Simulation summary

B2GP-PLYP-D3(BJ)//ωB97X-D3(BJ) run on reaction Sn(SiH3)2(g) + e⁻ → Sn(SiH3)⁺(g) + SiH3⁻(g) + e⁻ (remark: not checked against measurements) finished: thermodynamic energy threshold E_thr at 0 K = 8.08 eV
PBE0-D3(BJ)//ωB97X-D3(BJ) run on gas-phase dissociative ionization e⁻ + BCl2(OMe) → BCl2⁺ + OCH3 + 2 e⁻ (remark: not checked against measurements) finished: thermodynamic energy threshold E_thr at 0 K = 13.01 eV
ωB97M-V//ωB97X-D3(BJ) run on electron-induced dipolar dissociation of gaseous CrF5 into F⁻ and CrF4⁺ (remark: not checked against measurements) finished: thermodynamic energy threshold E_thr at 0 K = 9.86 eV
r2SCAN-D4//ωB97X-D3(BJ) run on electron-attachment-induced cleavage of vapor-phase MoO2Cl2(AsH3) into neutral MoO2Cl(AsH3) and the atomic chlorine anion (remark: not checked against measurements) finished: thermodynamic energy threshold E_thr at 0 K = 0.04 eV
PBE0-D3(BJ)//ωB97X-D3(BJ) run on reaction Ir(SiH3)(CO)3(g) + e⁻ → Ir(CO)3(g) + SiH3⁻(g) (remark: not checked against measurements) finished: thermodynamic energy threshold E_thr at 0 K = 1.76 eV
PBE0-D3(BJ)//ωB97X-D3(BJ) run on reaction Ge(SH)3(g) + e⁻ → Ge(SH)2(g) + SH⁻(g) (remark: not checked against measurements) finished: thermodynamic energy threshold E_thr at 0 K = -0.75 eV
ωB97M-V//ωB97X-D3(BJ) run on the gas-phase ion-pair formation e⁻ + Si2H6 → Si2H5⁺ + H⁻ + e⁻ (remark: not checked against measurements) finished: thermodynamic energy threshold E_thr at 0 K = 10.53 eV
ωB97M-V//ωB97X-D3(BJ) run on the gas-phase dissociative electron attachment e⁻ + TiCl3(OAc) → TiCl2(OAc)⁻ + Cl (remark: not checked against measurements; far from the other functionals) finished: thermodynamic energy threshold E_thr at 0 K = 1.54 eV
ωB97M-V//ωB97X-D3(BJ) run on gas-phase ion-pair formation e⁻ + Ru(Me-amd)2(CO)2 → Ru(Me-amd)2(CO)⁻ (rearranged) + CO⁺ + e⁻, Me-amd: N,N'-dimethylacetamidinato (remark: not checked against measurements) finished: thermodynamic energy threshold E_thr at 0 K = 15.02 eV
ωB97M-V//ωB97X-D3(BJ) run on the gas-phase dissociative ionization e⁻ + TaF2Cl2 → TaF2Cl + Cl⁺ + 2 e⁻ (remark: not checked against measurements) finished: thermodynamic energy threshold E_thr at 0 K = 17.16 eV
ωB97M-V//ωB97X-D3(BJ) run on gas-phase dissociative electron attachment e⁻ + HfCl3(OPh) → HfCl3 + OPh⁻ (remark: not checked against measurements) finished: thermodynamic energy threshold E_thr at 0 K = 2.39 eV
PBE0-D3(BJ)//ωB97X-D3(BJ) run on gas-phase DEA channel SnCl3(NSi2H6) + e⁻ → SnCl3⁻ + NSi2H6 (remark: not checked against measurements) finished: thermodynamic energy threshold E_thr at 0 K = -0.82 eV
ωB97M-V//ωB97X-D3(BJ) run on the gas-phase ion-pair formation e⁻ + CHFBr2 → CHFBr⁺ + Br⁻ + e⁻ (remark: not checked against measurements) finished: thermodynamic energy threshold E_thr at 0 K = 7.73 eV
CCSD(T)//ωB97X-D3(BJ) run on gas-phase dissociative electron attachment e⁻ + SiH3(iPr) → SiH3 + iPr⁻ (remark: not checked against measurements) finished: thermodynamic energy threshold E_thr at 0 K = 3.66 eV
PBE0-D3(BJ)//ωB97X-D3(BJ) run on the gas-phase dissociative ionization e⁻ + WO2H2 → W(O)H2 + O⁺ + 2 e⁻ (remark: not checked against measurements) finished: thermodynamic energy threshold E_thr at 0 K = 21.12 eV
r2SCAN-D4//ωB97X-D3(BJ) run on electron-attachment-induced cleavage of vapor-phase HfFCl2 into neutral HfFCl and the atomic chlorine anion (remark: not checked against measurements) finished: thermodynamic energy threshold E_thr at 0 K = 1.86 eV
CCSD(T)//ωB97X-D3(BJ) run on the gas-phase dissociative electron attachment e⁻ + MoOBr2 → MoOBr⁻ + Br (remark: not checked against measurements; some of this molecule's thresholds have a large triples correction; a ground state's spin is unsure) finished: thermodynamic energy threshold E_thr at 0 K = 2.21 eV
CCSD(T)//ωB97X-D3(BJ) run on gas-phase dissociative electron attachment e⁻ + MoO2Cl(OMe) → MoO2(OMe)⁻ + Cl (remark: not checked against measurements; some of this molecule's thresholds have a large triples correction) finished: thermodynamic energy threshold E_thr at 0 K = 2.42 eV
r2SCAN-D4//ωB97X-D3(BJ) run on the gas-phase dissociative ionization e⁻ + SiH2F2 → SiHF2 + H⁺ + 2 e⁻ (remark: not checked against measurements) finished: thermodynamic energy threshold E_thr at 0 K = 17.48 eV
B2GP-PLYP-D3(BJ)//ωB97X-D3(BJ) run on Cl atom elimination from WCl5(C2H4) upon gas-phase electron capture to leave the WCl4(C2H4)⁻ anion (remark: not checked against measurements) finished: thermodynamic energy threshold E_thr at 0 K = -0.62 eV
ωB97M-V//ωB97X-D3(BJ) run on the gas-phase dissociative ionization e⁻ + Ga(OMe)2 → Ga(OMe)⁺ + OCH3 + 2 e⁻ (remark: not checked against measurements; unsure, as CCSD(T) disagrees) finished: thermodynamic energy threshold E_thr at 0 K = 10.30 eV
PBE0-D3(BJ)//ωB97X-D3(BJ) run on gas-phase dissociative ionization e⁻ + SiMe(SiH3) → SiMe⁺ + SiH3 + 2 e⁻ (remark: not checked against measurements) finished: thermodynamic energy threshold E_thr at 0 K = 9.62 eV
ωB97M-V//ωB97X-D3(BJ) run on F atom elimination from C2F3Cl upon gas-phase electron capture to leave the CF2CCl⁻ anion, parent molecule: chlorotrifluoroethylene (remark: not checked against measurements) finished: thermodynamic energy threshold E_thr at 0 K = 2.62 eV
B2GP-PLYP-D3(BJ)//ωB97X-D3(BJ) run on the gas-phase dissociative electron attachment e⁻ + SiHBrI → SiBrI + H⁻ (remark: not checked against measurements) finished: thermodynamic energy threshold E_thr at 0 K = 1.54 eV
PBE0-D3(BJ)//ωB97X-D3(BJ) run on gas-phase DI process e⁻ + Mg(SiH3)Cl → 2e⁻ + MgCl⁺ + SiH3 (remark: not checked against measurements) finished: thermodynamic energy threshold E_thr at 0 K = 10.27 eV
PBE0-D3(BJ)//ωB97X-D3(BJ) run on In⁺ + NH2 + 2e⁻ product channel in the electron ionization of gas-phase In(NH2) (remark: not checked against measurements) finished: thermodynamic energy threshold E_thr at 0 K = 8.77 eV
PBE0-D3(BJ)//ωB97X-D3(BJ) run on electron-impact ion-pair formation from gas-phase Nb(NH2) giving Nb⁺ + NH2⁻ (remark: not checked against measurements; an atom's spin-orbit lowering may be too small) finished: thermodynamic energy threshold E_thr at 0 K = 10.13 eV
B2GP-PLYP-D3(BJ)//ωB97X-D3(BJ) run on process ScCl3(CO)(g) + e⁻ → ScCl2(CO)(g) + Cl⁺(g) + 2e⁻ (remark: not checked against measurements) finished: thermodynamic energy threshold E_thr at 0 K = 17.82 eV
ωB97M-V//ωB97X-D3(BJ) run on gas-phase dissociative electron attachment e⁻ + GaMe2(acac) → GaMe2 + acac⁻, acac: acetylacetonato (remark: not checked against measurements) finished: thermodynamic energy threshold E_thr at 0 K = 1.95 eV
B2GP-PLYP-D3(BJ)//ωB97X-D3(BJ) run on gas-phase dissociative ionization e⁻ + IrMeCl → IrMe + Cl⁺ + 2 e⁻ (remark: not checked against measurements; a ground state's spin is unsure) finished: thermodynamic energy threshold E_thr at 0 K = 16.17 eV
B2GP-PLYP-D3(BJ)//ωB97X-D3(BJ) run on gas-phase dissociative ionization e⁻ + RuCpCl(CO) → RuCpCl⁺ + CO + 2 e⁻ (remark: not checked against measurements) finished: thermodynamic energy threshold E_thr at 0 K = 9.31 eV
ωB97M-V//ωB97X-D3(BJ) run on reaction NiPr2(g) + e⁻ → CH3CHNCH(CH3)2⁺(g) + CH3⁻(g) + e⁻, parent molecule: diisopropylaminyl radical (remark: not checked against measurements) finished: thermodynamic energy threshold E_thr at 0 K = 9.20 eV